With BEEF-vdW, we obtain for rhombohedral Bi2MnTe4 in R-3m a B_0 of 18 GPa.